First-principles data

We ran HSE06 on r2SCAN+rVV10 geometries on the antipolar Pbca phase of HfO<sub>2</sub> with Ca substituted on 3.12% of the cation sites and 1.56% of the O sites vacant for charge compensation (ε<sub>xx</sub> = ε<sub>yy</sub> = -3% referred to the polar phase's (111) plane, this phase's own lowest-energy orientation, one SQS realization, Hf<sub>31</sub>CaO<sub>63</sub>) (remark: not checked against measurements) and found that its energy above the polar Pca2_1 film is -24.1 meV per formula unit. When a surface Co atom (bonded to H and 9 Co; level with the adsorbate-free surface's top heavy atom; one of 2 alike) beside reacted PhSH (split into C6H5S (on Co) and H (on Co)) on bare Co(0001) surface (surface concentration Γ = 1.19 nm⁻²) is calculated with PBEsol ΔSCF on r2SCAN+rVV10 geometries (remark: its lab check passed, but had no case like this; its calibration, in a metal, may not carry over; other products may be lower; about the mean of a spin-split line), the Fermi-referenced Co 2p3/2 XPS binding energy calibrated to a single measured peak is 778.23 eV. We ran GGA-PBEsol on Mn at the Rh(111)/3C-SiC(111) coincidence interface with Si-terminated SiC (0.75 nm² of interface per solute atom, surface cell ratio 4:3, relative rotation 30°, residual SiC strain 0.7% / 0.7%) (remark: the same calculation in r2SCAN missed its lab check; an idealized interface, with no sites tried inside the SiC; the conductor would break within itself first; includes a transfer of charge that parted faces wouldn't have) and found that its ΔW<sub>sep</sub> per solute atom (Rice-Wang), solute on the SiC fracture surface, negative for embrittlement is 0.71 eV. We ran ωB97M-V//r2SCAN+rVV10 on the reaction N-[C3H7Cl2Si]* + HfCp(NMe2)3 → N-Hf(C5H5)(NMe2)2* + [C3H7Cl2Si]NMe2 (HfCp(NMe2)3 = (cyclopentadienyl)tris(dimethylamido)hafnium) at a full inhibitor layer of trichloro(propyl)silane (bound by Si(nPr)Cl3 + H* → SiC3H7Cl2* + HCl; 2.6 per nm²) on a-Si<sub>3</sub>N<sub>4</sub> surface bearing 4.3 NH<sub>2</sub> groups and 4.3 NH groups per nm² (1.16 nm² supercell) (remark: not checked against measurements; from a constrained structure, not a true saddle; its edge-sharing tetrahedra may be unusually reactive; one patch of a glass that a learned potential made; the slab has a lower form) and found that its TS energy relative to separated reactants is 6.10 eV and its E<sub>a</sub> from the adsorbed state is 7.04 eV. We ran r2SCAN on HSE06 geometries on F on O's site in alpha-Al2O3 (R-3c) (charge 0, spin 1/2, about C2 symmetry, nucleus: Al with 6 O at 1.82 to 1.99 Å, 2.76 Å from the atom with the most spin, mean of 2 alike) (remark: this charge is never the stable one; the isotropic part lacks core polarization) and found that its ²⁷Al Fermi contact coupling A<sub>iso</sub> is 39.8 MHz and its b(²⁷Al) = (A<sub>∥</sub> − A<sub>iso</sub>)/2 is 1.39 MHz. When a free-standing 1.86 nm thick (111) film of Cu (Fm-3m) (9 atomic layers, with 9 F atoms/nm² adsorbed in an ordered layer on the top face, 300 K, current along [1-21]) is calculated with RPBE on rescaled r2SCAN geometries (remark: not checked against measurements), the Sharvin conductance per unit width with E<sub>F</sub> shifted by -0.2 eV is 23.0 G₀/nm, the Sharvin conductance per unit width with E<sub>F</sub> shifted by -0.1 eV is 23.4 G₀/nm, the Sharvin conductance per unit width with E<sub>F</sub> shifted by +0.1 eV is 22.0 G₀/nm and the Sharvin conductance per unit width with E<sub>F</sub> shifted by +0.2 eV is 22.2 G₀/nm. We ran r²SCAN on oxygen vacancy in 5:1:3 amorphous In-Ga-Zn oxide (In:Ga:Zn cation ratio) (site average) (remark: a learned potential made the glass; not checked against measurements) and found that its smallest single-jump barrier for the vacancy to move, charge +2 is 0.64 eV. We ran transition-state theory on optB88-vdW//r2SCAN+rVV10 on dichlorobis(cyclopentadienyl)hafnium adsorbed on a full inhibitor layer of butanethiol (bound by BuSH → C4H9* + S* + ½ H2; 2.7 per nm²) on bare W(110) (1.48 nm² cell, gas at 10 Pa) (remark: not checked against measurements; with estimated vibrations) and found that its log10 θ<sub>mol</sub>,eq (fractional, non-reactive) at 250 °C is -4.6. When N on Si's site next to interstitial Ni in diamond cubic Si (Fd-3m) (charge +1, atom: Si with 1 N at 1.93 Å, 3 Si at 2.36 to 2.45 Å and 1 Ni at 2.42 Å, 1.9 Å from the defect) is calculated with HSE06 ΔSCF on r2SCAN geometries (remark: such values missed their lab check; one k-point can split like atoms by about 0.3 eV; the frozen core may make Si's shifts 10 to 20% too large), the Si 2p binding energy shift with respect to the pristine bulk is 1.37 eV. When lone Fe atom on a substrate-free pristine InSe single layer is calculated with rev-vdW-DF2 on r2SCAN+rVV10 geometries (remark: the same calculation in r2SCAN+rVV10 missed its lab check), the adsorption energy at the most stable site, relative to the isolated atom (positive = bound) is 2.81 eV. When the aqueous reaction in which ethaneperoxoic acid oxidizes SiHF<sub>2</sub>-H at its Si–H bond (extra explicit H2O: 3, etchant: 1 mol/L, reaction type: multistep oxidation) is calculated with PBE0-D3(BJ)/SMD//B3LYP-D4 (remark: this method missed its lab check; the change with temperature is unreliable), the lg(k/s⁻¹) per bond from Eyring theory at 80 °C and c(etchant) = 1 mol/L is 2.7. We ran HSE on V<sub>Zn</sub> in sphalerite (zinc monosulfide) (minimum-energy configuration at every charge state) (remark: not checked against measurements) and found that its triply degenerate eigenvalue of the elastic dipole tensor (q = -2, E<sub>F</sub> = E<sub>v</sub>, > 0 for dilatation of the crystal) is -3.4 eV. When aqueous Sn–N bond cleavage by HF and H<sub>3</sub>O⁺ in the Sn(OH)<sub>3</sub>-NHSn(OH)<sub>3</sub> cluster model of an oxidized tin nitride surface (pathway with the new ligand coordinating to the metal first, 3 additional explicit waters, preformed etchant complex at 1 mol/L) is calculated with ωB97M-V/C-PCM//B3LYP-D4 (remark: this method missed its lab check; includes the metal's uptake of water; the metal may hold too few waters; forms with a further bridge, which can be much lower, were left out), the ΔG of the reactant complex vs. separated reactants (25 °C) is -114.1 kJ mol⁻¹, the ΔG of TS1 for Sn-F bond formation at 25 °C with respect to the separate reactants is -101.3 kJ mol⁻¹, the Gibbs free energy change from the separated reactants to the bond-intact intermediate bearing a new non-water ligand on the metal center at 25 °C is -178.4 kJ mol⁻¹, the Gibbs energy of the Sn–N cleavage transition state (TS2) at 25 °C measured from the reactants at infinite separation is -92.3 kJ mol⁻¹ and the G<sub>rel</sub> of the product complex (25 °C, reference: infinitely separated reactants) is -172.6 kJ mol⁻¹. When an unsupported (112) nanosheet comprising 4 cationic layers of t-Hf<sub>0.5</sub>Zr<sub>0.5</sub>O<sub>2</sub> (P42/nmc) (Miller indices referred to a 3.6 × 3.6 × 5.2 Å cell, alternating Hf and Zr planes, clean surface) is calculated with one-shot HSE06 on r2SCAN+rVV10 orbitals and geometries (remark: not checked against measurements), the energy of the parent bulk crystal relative to the bulk monoclinic (P21/c) phase is 125.9 meV per cation. When the C40 VSi2(0001) / 4 atomic planes of hcp Ru(0001) / C40 VSi2(0001) junction (listed from the bottom up, matched at 1:3:1 surface cells, strained by up to 2.2%, close-packed rows parallel) is calculated with r²SCAN (remark: an idealized interface), the net Bader charge per unit area of the lower VSi<sub>2</sub> is 3.7 e/nm², the σ<sub>Bader</sub>(Ru) is -8.9 e/nm² and the Bader-partitioned net charge per unit area of the upper VSi<sub>2</sub> is 5.2 e/nm². We ran HSE on the H<sub>i</sub>-Li<sub>Zn</sub> associate in InGaZnO<sub>4</sub> (indium gallium zinc oxide) (P2/m) (chemically ordered cations, lowest-energy relaxed structure in each charge state) (remark: not checked against measurements) and found that its lowest eigenvalue of the elastic dipole tensor in charge state 0 (positive for lattice expansion) is -3.8 eV, its intermediate eigenvalue of the elastic dipole tensor in charge state 0 (positive for lattice expansion) is -0.5 eV and its maximum eigenvalue of the elastic dipole tensor P<sub>ij</sub> for q = 0 (positive = expansive) is 3.3 eV. When the reaction Si-N + CH3OH → Si-OCH3 + H-N of one molecule with one Si-N bond in hydrogenated amorphous silicon nitride (SiN:H) with 20% H (modelled as Si44N62H26) (at one 1.79 Å bond picked for a low transition state, with the attacked Si bonded to 1 H and 3 N, and the leaving N to 1 H and 2 Si at angles of 119° and 126° to the bond) is calculated with rev-vdW-DF2 on r2SCAN+rVV10 geometries (remark: barely checked against measurements; the glass is a bond-switching model; probably about 0.2 eV too low, to judge by coupled cluster on molecules; includes a lasting rearrangement of the glass), the energy of the transition state with respect to the separated reactants (free molecule and glass) is 0.31 eV. We ran GGA-PBEsol on molybdenum at the coincidence-lattice interface between Ru(0001) and the Ta-terminated (0001) face of WC-type TaN (1.01 nm² of interface per solute atom, surface cell ratio 16:13, relative rotation 13.9°, residual TaN strain 2.2% / 2.2%) (remark: the same calculation in r2SCAN missed its lab check; an idealized interface, with no sites tried inside the TaN; the conductor would break within itself first) and found that its ΔW<sub>sep</sub> per solute atom (Rice-Wang), solute on the Ru fracture surface, negative for embrittlement is -0.28 eV. When a free-standing (010) slab of polar orthorhombic (Pca21) ZrO<sub>2</sub> with 8 cation layers (polar axis: c, adsorbed H<sub>2</sub>O: 2 per face, cell area: 27 Å²) is calculated with LDA on r2SCAN+rVV10 geometries (remark: not checked against measurements), the total energy referenced to the bulk monoclinic (P21/c) crystal and isolated H<sub>2</sub>O molecules at T = 0 K is -54.0 meV per cation and the energy of the parent bulk crystal relative to the bulk monoclinic (P21/c) phase is 40.1 meV per cation. We ran RPBE//rev-vdW-DF2 on the reaction cyclo[CH(CH2CH3)CH2CH2CH2CH2]* → cyclo[C(CH2CH3)CH2CH2CH2CH2]* + H* on Ni-terminated δ-Ni2Si(100) (axes b < a < c) and found that its transition-state level on the energy profile, with the gas-phase reactant as zero is 1.43 eV. We ran r²SCAN on 4H-SiC (P63mc) with In on 2.78% of the Si sites (1.3×10²¹ cm⁻³) (periodic array of neutral dopants, site beside 4 C (hexagonal), at the undoped r2SCAN lattice, site symmetry 3m, no spin-orbit coupling) (remark: not checked against measurements; another form is close in energy, and other methods may prefer it; its carriers are neither clearly free nor bound) and found that its magnetic moment per impurity atom is 0.82 Bohr magnetons, its local magnetic moment of In is 0.06 Bohr magnetons and its magnetic moment on the atoms neighboring In is 0.26 Bohr magnetons. When a Si atom (in SiH; bonded to H, and to 3 Ir of the surface; one of 2 alike) of reacted Si2H6 (split into H2Si2 (on Ir) and 4 × H (on Ir)) on bare Ir(111) surface (surface concentration Γ = 0.98 nm⁻²) is calculated with r2SCAN+rVV10 (remark: other products may be lower), the interatomic distance between bonded Si and H atoms is 1.48 Å, the length of the shortest bond from silicon to surface iridium is 2.26 Å, the length of the longest bond from silicon to surface iridium is 2.34 Å and the z − z(top heavy atom of the adsorbate-free surface) is 1.8 Å. We ran PBEsol (partly with r2SCAN force constants) + T-matrix and Boltzmann transport on Na<sub>i</sub> in β-carborundum (q = +1, n<sub>def</sub> = 1 × 10²⁰ cm⁻³, no scattering by free carriers) (remark: the same calculation in r2SCAN missed its lab check on dopants that give free carriers; the defect's scattering is probably a little low; may not be converged in the phonon mesh) and found that its κ<sub>L</sub> reduction at 300 K is 47 % and its Δ(1/κ) at 300 K is 1.9 m K/kW. We ran PBE0-D3(BJ)//ωB97X-D3(BJ) on the gas-phase ion-pair formation e⁻ + AlMe(NH2) → AlMe⁺ + NH2⁻ + e⁻ (remark: not checked against measurements) and found that its 0 K thermochemical threshold energy is 10.13 eV.